Simulation summary

1. GaAlNP (space group P3m1): PET-OMat-S (machine-learned potential) lowest zone-center optical phonon frequency (negative if imaginary) 110.2 cm-1
2. Hf3SnO8 (space group Immm), on the lattice of Ti3SnO8: DFT-r2SCAN lowest zone-center optical phonon frequency (negative if imaginary) -159.2 cm-1, mean clamped-ion dielectric constant 4.210, long-wavelength refractive index n∞ averaged over polarisation directions 2.052